DFT results

When Ag2AlGaS4 (space group I-4) is calculated with B3LYP (remark: doubtful: it includes the strain energy of another functional's geometry), the AgGaS2–AgAlS2 mixing energy (I-42d endmembers as reference) is 1.248 meV per atom.